DFT results

## slab model of the orthorhombic Pbcn HfO2 (110) surface (free-standing, 3 cation layers), 4.9 x 5.7 x 5.2 Å reference cell for hkl, uncovered surfaces
r2SCAN+rVV10 results
remark: not checked against measurements
mean cation Bader charge QB in cation layer 1 from the surface, averaged over the upper and lower faces: 2.61 e
mean cation Bader charge QB in cation layer 2 from the surface, averaged over the upper and lower faces: 2.66 e

## unsupported 8-cation-layer ZrO2 (110) slab cleaved from the monoclinic P21/c phase, NH3 adsorbed on both faces, 3 per 39 Å² on each
r2SCAN+rVV10 results
remark: not checked against measurements
mean cation Bader charge QB in cation layer 1 from the surface, averaged over the upper and lower faces: 2.63 e
mean cation Bader charge QB in cation layer 2 from the surface, averaged over the upper and lower faces: 2.66 e
mean cation Bader charge QB in cation layer 3 from the surface, averaged over the upper and lower faces: 2.67 e
mean cation Bader charge QB in cation layer 4 from the surface, averaged over the upper and lower faces: 2.67 e

## unsupported 6-cation-layer Hf0.5Zr0.5O2 (001) slab cleaved from the monoclinic P21/c phase, alternating Hf/Zr layers, coverage of 2 HF per 27 Å² surface cell on each side
r2SCAN+rVV10 results
remark: not checked against measurements; sensitive to the arrangement of H
mean cation q_Bader (cation layer 1 from the higher-E_vac face): 2.71 e
mean cation q_Bader (cation layer 2 from the higher-E_vac face): 2.66 e
mean cation q_Bader (cation layer 3 from the higher-E_vac face): 2.66 e
mean cation q_Bader (cation layer 4 from the higher-E_vac face): 2.66 e
mean cation q_Bader (cation layer 5 from the higher-E_vac face): 2.66 e
mean cation q_Bader (cation layer 6 from the higher-E_vac face): 2.69 e